| Compound | Space group | Case | Method | Remark | Result |
|---|---|---|---|---|---|
| wurtzite AlN | - | Hf at the Al position, M_tot = 1 μ_B at q = 0, M_tot = 2 μ_B at q = -1 | HISS | the spin is unsure; such values missed their lab check | relaxation energy (charge 0, from the geometry of charge -1) 0.98 eV; Huang Rhys factor (charge 0, from the geometry of charge -1) 25; effective phonon energy (charge 0, along the 0/-1 configuration coordinate) 34 meV; relaxation energy (charge -1, from the geometry of charge 0) 0.85 eV; Huang Rhys factor (charge -1, from the geometry of charge 0) 21; effective phonon energy (charge -1, along the 0/-1 configuration coordinate) 34 meV |
| zinc blende ZnS | No. 216 | N at the S position, M_tot = 1 μ_B at q = 0, M_tot = 0 μ_B at q = -1 | DD-r2SCAN | one vibration describes it poorly; such values missed their lab check | effective phonon energy (charge 0, along the 0/-1 configuration coordinate) 11 meV; Huang Rhys factor (charge -1, from the geometry of charge 0) 50; effective phonon energy (charge -1, along the 0/-1 configuration coordinate) 38 meV; emission width at 0 K (electron capture at charge 0) 0.32 eV |
| interstitial Co atom in a-SiOₓ (x = 1.75) | - | charge state 0, averaged over cells | HSE06 on r2SCAN geometries | not checked against measurements; the glass is a bond-switching model | barrier to migrate 10 Å from its lowest site 1.42 eV |
| Al diffusion along the (11-21)[1-100] symmetric tilt grain boundary in hcp Ru | - | - | r2SCAN | this method missed its lab check | activation energy including any defect formation (along [1-100]) 3.19 eV; activation energy including any defect formation (along [11-2-6]) 3.19 eV; activation energy in the easiest direction minus the bulk's -1.56 eV; activation energy in the easiest direction minus the bulk's, plus the segregation energy -2.14 eV |